HfSiTa(100) slab (P4/nmm, #129), 5.7 Å thick film
functional: r2SCAN+SOC
density of states within about 0.2 eV of the Fermi energy: 0.927 states/eV per atom

hexagonal samarium sesquioxide (P-3m1, #164)
functional: PBEsol
density of states within about 0.2 eV of the Fermi energy: 2.505 states/eV per atom
spin polarization near the Fermi level: 100 %
maximum local spin moment: 4.932 μB

BGaTa4(101) slab (P4/mcc, #124), 9.6 Å thick film
functional: SOGGA
density of states within about 0.2 eV of the Fermi energy: 0.716 states/eV per atom

Ta2Ti(110) slab (I4/mmm, #139), 13.9 Å thick film
functional: LDA (VWN)
density of states within about 0.2 eV of the Fermi energy: 1.593 states/eV per atom

Ag3AlLa (I4mm, #107)
functional: r2SCAN
density of states within about 0.2 eV of the Fermi energy: 0.744 states/eV per atom

LaYGeSe (R3m)
functional: r2SCAN+SOC
density of states within about 0.2 eV of the Fermi energy: 0.177 states/eV per atom
avg. Fermi velocity vF: 3.738 10⁵ m/s

La2Ir2Pt2P3 (I-4m2), (100) surface, 6.1 Å film
functional: HISS
density of states within about 0.2 eV of the Fermi energy: 0.469 states/eV per atom

InNi2U2 (P4/mbm, #127)
functional: BEEF-vdW
density of states within about 0.2 eV of the Fermi energy: 2.195 states/eV per atom
spin polarization near the Fermi level: 58.71 %
maximum local spin moment: 1.664 μB

L21 Co2GaV(110) slab, 8.0 Å thick film
functional: LDA
density of states within about 0.2 eV of the Fermi energy: 1.054 states/eV per atom
maximum local spin moment: 0.000 μB

B2CaCo2N(100) slab (I4/mmm, #139), 3.4 Å thick film
functional: PBEsol
density of states within about 0.2 eV of the Fermi energy: 0.744 states/eV per atom
spin polarization near the Fermi level: -69.90 %
maximum local spin moment: 0.659 μB

CoMoNb2(110) slab (P4/mmm, #123), 4.5 Å thick film
functional: PBEsol
density of states within about 0.2 eV of the Fermi energy: 0.990 states/eV per atom
maximum local spin moment: 0.000 μB

InGa3 (I4/mmm)
functional: LDA
density of states within about 0.2 eV of the Fermi energy: 0.377 states/eV per atom
avg. Fermi velocity vF: 14.90 10⁵ m/s

In2Te(010) slab (Cmcm, #63), 12.9 Å thick film
functional: PBEsol
density of states within about 0.2 eV of the Fermi energy: 0.358 states/eV per atom

Fe4Pt3Pd2 (C2/m), (001) surface, 7.7 Å film
functional: vdW-DF-C09
density of states within about 0.2 eV of the Fermi energy: 0.825 states/eV per atom
spin polarization near the Fermi level: -61.36 %
maximum local spin moment: 3.219 μB

CrMoW(11-20) slab (P3m1, #156), 8.6 Å thick film
functional: r2SCAN
density of states within about 0.2 eV of the Fermi energy: 0.894 states/eV per atom

CuNiRhTa(100) slab (I-4m2, #119), 7.6 Å thick film
functional: HSE06
density of states within about 0.2 eV of the Fermi energy: 0.541 states/eV per atom